Computed values

When the unimolecular decomposition of SiClI₂(g) to SiI₂(g) and Cl(g) is calculated with r2SCAN-D4//ωB97X-D3(BJ) (remark: not checked against measurements), the energy required to break the bond at T = 0 K is 3.19 eV.